Calculated properties

| Crystal | Space group | Case | Theory | Remark | Magnetic moment [μ_B/atom] |
|---|---|---|---|---|---|
| MoIr2Co | Amm2 | - | DFT-r2SCAN | - | 0.33 |
| Ti2Co4CuRh | P4/mmm | pressurized to 7.5 GPa | DFT-r2SCAN | doubtful | 0.46 |
| TiMnIrPt | Pmmm | - | DFT-PBEsol | - | 0.61 |
| FeCo3Zn4 | P4/mmm | - | DFT-r2SCAN | - | 0.85 |